Simulation summary

We ran r2SCAN on Sr2Cu2O5 in Pbam and found that its abs. cross section per particle volume (small sphere in water, 400–700 nm) is 45 μm²/μm³ and its abs. cross section per particle volume (small sphere in water, 700–1350 nm) is 9.2 μm²/μm³. When TlLa(SO4)2 in R-3m is calculated with r2SCAN, the V_zz(Tl) is 2.62 ×10²¹ V/m², the EFG asymmetry parameter η at the Tl site is 0.00, the V_zz(La) is -24.4 ×10²¹ V/m², the EFG asymmetry parameter η at the La site is 0.00, the La quadrupolar coupling constant C_Q (absolute value) is 121 MHz and the frequency of the uppermost La NQR line is 26.0 MHz. We ran r2SCAN on Ag2SnBi in P4/mmm and found that its V_zz(Ag) is -2.32 ×10²¹ V/m², its EFG asymmetry parameter η at the Ag site is 0.00, its V_zz(Sn) is -2.11 ×10²¹ V/m², its EFG asymmetry parameter η at the Sn site is 0.00, its V_zz(Bi) is 4.34 ×10²¹ V/m² and its EFG asymmetry parameter η at the Bi site is 0.00. When Ag3CuCl4 in I-42m is calculated with HSE06, the theoretical smallest direct band-gap energy E_g,dir is 2.09 eV and the theoretical band gap in the presence of spin-orbit coupling is 1.92 eV. When LiIn2GaI4 in P2/m is calculated with r²SCAN+rVV10, the mean atoms-in-molecules (AIM) basin volume for Li is 4.6 Å3, the mean atoms-in-molecules (AIM) basin volume for In is 31.7 Å3, the mean atoms-in-molecules (AIM) basin volume for Ga is 23.5 Å3 and the mean atoms-in-molecules (AIM) basin volume for I is 48.2 Å3. When NpCl2F2 in P-1 is calculated with r²SCAN+rVV10, the largest on-site spin moment (sphere-integrated) is 2.61 μB. When Rb6NiSi2O8 in P-1 is calculated with r²SCAN+U, the 4p-projected electron count per Rb site in the occupied bands is 6.0, the Rb 4p-band center vs. VBM (occupied states) is -10.31 eV, the 3d-projected electron count per Ni site in the occupied bands is 8.5, the Ni 3d-band center vs. VBM (occupied states) is -1.23 eV, the 3p-projected electron count per Si site in the occupied bands is 0.9 and the Si 3p-band center vs. VBM (occupied states) is -3.84 eV. We ran r2SCAN on WCoNi in Imm2 and found that its mean Bader effective charge Q_B of W is 0.63 e, its mean Bader effective charge Q_B of Co is -0.24 e and its mean Bader effective charge Q_B of Ni is -0.40 e.